| Formula | Symmetry | Method | R2SCAN gap without the coupling [eV] |
|---|---|---|---|
| Cs3AsO4 | Pnma | DFT (r2SCAN) | 4.19 |
| BaCu4S3 | Pnma | DFT (r2SCAN) | 0.94 |
| NaLa2CuS4 | Cmcm, No. 63 | DFT (r2SCAN) | 1.30 |
| ZnSO4 | Pmn21 | DFT (r2SCAN) | 4.90 |
| Rb2Cu2ZrTe4 | C222, No. 21 | DFT (r2SCAN) | 1.45 |
| SrCaAuAs | F-43m | DFT (r2SCAN) | 0.61 |
| CsTlCeF6 | P312, No. 149 | DFT (r2SCAN) | 2.37 |
| KPaAs2 | R-3m, No. 166 | DFT (r2SCAN) | 1.33 |
| Li3RhF6 | R-3, No. 148 | DFT (r2SCAN) | 2.77 |
| RbAu2SbSe4 | I222, No. 23 | DFT (r2SCAN) | 0.79 |
| PbHfGe2O7 | C2, No. 5 | DFT (r2SCAN) | 4.00 |
| RbTl2Np3O12 | R-3m | DFT (r2SCAN) | 0.88 |